compound & system & method & remark & result \\
\hline
bare Si(100) slab with p(2×2) dimer buckling & surface Si atom (bonded to 3 Si, and to Pt of the adsorbate; 0.2 Å below the adsorbate-free surface's top heavy atom) beside reacted Pt(MeCp)Me3 (split into C8H13Pt (on Si) and CH3 (on Si)), adsorbate coverage of 0.85 per nm² & HSE06 ΔSCF on r2SCAN+rVV10 geometries & its lab check passed, but had no case like this; other products may be lower & Si 2p3/2 core ionization energy (relative to the vacuum level of the surface with no adsorbate, calibrated using one experimental peak) 103.77 eV; Si 2p3/2 relative binding energy (substrate line set to zero) -0.52 eV \\
α-cristobalite SiO2(101) slab with single (Q3) silanols at a coverage of 4.9 nm⁻² & Si atom (in SiH2; bonded to 2 H, and to O and Si of the surface) of reacted SiH2 (turned into H3OSi (with OH from the slab, on Si)), adsorbate coverage of 0.61 per nm² & PBEsol ΔSCF on r2SCAN+rVV10 geometries & its lab check passed, but had no case like this; other products may be lower & Si 2p3/2 core ionization energy (relative to the vacuum level of the surface with no adsorbate, calibrated using one experimental peak) 106.73 eV; Si 2p3/2 relative binding energy (substrate line set to zero) -1.67 eV \\
adsorbate-free (111) surface of CoSi2 with Si/Co/Si as its top three atomic layers & Si atom (bonded to 4 O, and to Co of the surface) of intact adsorbed Si(OEt)4, adsorbate coverage of 0.91 per nm² & PBEsol ΔSCF on r2SCAN+rVV10 geometries & its lab check passed, but had no case like this & Si 2p3/2 core-electron binding energy (CEBE) from EF on a scale anchored to one measured line 102.21 eV; Si 2p3/2 relative binding energy (substrate line set to zero) 2.64 eV \\
β-Si3N4 (0001) surface without adsorbates & surface Si atom (bonded to 3 N, and to Ru of the adsorbate; 0.1 Å below the adsorbate-free surface's top heavy atom) beside intact adsorbed RuCp2, adsorbate coverage of 0.67 per nm² & HSE06 ΔSCF on r2SCAN+rVV10 geometries & its lab check passed, but had no case like this; the surface is metastable, as it has a lower form; partly dissociated, with a bond stretched by over 18% & Si 2p3/2 core ionization energy (relative to the vacuum level of the surface with no adsorbate, calibrated using one experimental peak) 107.13 eV; Si 2p3/2 relative binding energy (substrate line set to zero) 0.32 eV \\
bare NiSi(010), in the setting Pnma, whose b is the shortest axis & Si atom (in ClH2Si; bonded to 2 H and Cl, and to Si of the surface) of reacted SiH2Cl2 (split into ClH2Si (on Ni and Si) and Cl (on Si)), coverage 0.89 per nm² & PBEsol ΔSCF on r2SCAN+rVV10 geometries & its lab check passed, but had no case like this; the thin slab distorts; the surface is metastable, as it has a lower form; other products may be lower & Si 2p3/2 core-electron binding energy (CEBE) from EF on a scale anchored to one measured line 100.66 eV; Si 2p3/2 relative binding energy (substrate line set to zero) 0.90 eV \\